Simulation summary

Mo4ReS8Se2 in Cm, sheet, 1 layer; rVV10; work function: 4.26 eV
CuIn2Se3Cl in P1, neutral In vacancy (site 2 of 2), 35-atom cell, from the pure elements; SevenNet-0 (machine-learned potential); formation energy: 2.20 eV